Simulation summary

With r²SCAN+rVV10, we obtain for a 4-atom Pd nanocluster on β-Si3N4(10-10) whose surface holds 4.5 NH2 and 4.5 NH per nm² (lowest total energy among the structures sampled, no cluster-surface reaction) (remark: this method missed its lab check) an E_b = (E_slab + n E_atom − E_cluster/slab)/n of 2.69 eV and an energy cost of dividing into two surface-bound clusters with 2 and 2 atoms of 2.22 eV.

Calculations on a 6-atom Ti cluster on bare rutile TiO2(110) (lowest form found, unreacted with the surface) with HSE06+D3(BJ)//r²SCAN+rVV10 (remark: the same calculation in r2SCAN+rVV10 missed its lab check; a larger cell may hold a lower, longer shape; rests on an intact structure that is metastable against reacting with the surface; the program warned about an electronic state; depends on the slab's thickness) yield an E_b = (E_slab + n E_atom − E_cluster/slab)/n of 4.38 eV and an energy cost of dividing into two surface-bound clusters with 4 and 2 atoms of -1.33 eV.

With rev-vdW-DF2, we obtain for a supported Sn_2 cluster on bare GaAs(110) (lowest total energy among the structures sampled, no cluster-surface reaction) (remark: the same calculation in r2SCAN+rVV10 missed its lab check; the program warned about an electronic state) an E_b = (E_slab + n E_atom − E_cluster/slab)/n of 2.86 eV.

Calculations on a 6-atom Mn cluster on a free monolayer of MoS2, with one top S in 16 missing (lowest form found, unreacted with the surface) with r²SCAN+rVV10 (remark: this method missed its lab check) yield an E_b = (E_slab + n E_atom − E_cluster/slab)/n of 2.38 eV.

With RPBE, we obtain for Pd_4 on F-terminated TiN(111), F filling every site of the next N layer (lowest total energy among the structures sampled, no cluster-surface reaction) (remark: the same calculation in r2SCAN+rVV10 missed its lab check; rests on an intact structure that is metastable against reacting with the surface; an idealized termination) an E_b = (E_slab + n E_atom − E_cluster/slab)/n of 1.44 eV and an energy cost of dividing into two surface-bound clusters with 2 and 2 atoms of 3.59 eV.

Calculations on a 4-atom Bi cluster on Ru(0001) covered by a full monolayer of H in fcc hollow sites (lowest total energy among the structures sampled, no cluster-surface reaction) with r²SCAN+rVV10 (remark: this method missed its lab check) yield an E_b = (E_slab + n E_atom − E_cluster/slab)/n of 2.80 eV and an energy cost of dividing into two surface-bound clusters with 2 and 2 atoms of -0.49 eV.

With PBEsol, we obtain for a 5-atom Sn cluster on monolayer h-BN (lowest form found, unreacted with the surface) (remark: the same calculation in r2SCAN+rVV10 missed its lab check; the program warned about an electronic state) an E_b = (E_slab + n E_atom − E_cluster/slab)/n of 2.74 eV.

Calculations on a 6-atom Mn cluster on bare Si(100), with buckled dimers (p(2×2)) (lowest form found, unreacted with the surface) with HSE06+D3(BJ)//r²SCAN+rVV10 (remark: the same calculation in r2SCAN+rVV10 missed its lab check; an atom lies within the surface; the flat form isn't level) yield an E_b = (E_slab + n E_atom − E_cluster/slab)/n of 2.83 eV.

With rev-vdW-DF2, we obtain for a 3-atom niobium nucleus on the surface of monolayer WS2 (lowest total energy among the structures sampled, no cluster-surface reaction) (remark: the same calculation in r2SCAN+rVV10 missed its lab check; the program warned about an electronic state; a cluster changed between flat and heaped in this method) an E_b = (E_slab + n E_atom − E_cluster/slab)/n of 4.44 eV.

Calculations on a 5-atom Sb cluster on 4H-SiC(0001), with one H on each top Si atom (lowest form found, unreacted with the surface) with PBEsol (remark: the same calculation in r2SCAN+rVV10 missed its lab check) yield an E_b = (E_slab + n E_atom − E_cluster/slab)/n of 2.49 eV and an energy cost of dividing into two surface-bound clusters with 3 and 2 atoms of 2.62 eV.

With rev-vdW-DF2, we obtain for a 5-atom tin nucleus on the surface of monolayer MoTe2 (lowest total energy among the structures sampled, no cluster-surface reaction) (remark: the same calculation in r2SCAN+rVV10 missed its lab check; the program warned about an electronic state) an E_b = (E_slab + n E_atom − E_cluster/slab)/n of 2.65 eV.

With PBEsol, we obtain for a 4-atom Nb cluster on bare monoclinic HfO2(-111) (lowest form found, unreacted with the surface) (remark: the same calculation in r2SCAN+rVV10 missed its lab check; the program warned about an electronic state) an E_b = (E_slab + n E_atom − E_cluster/slab)/n of 5.56 eV.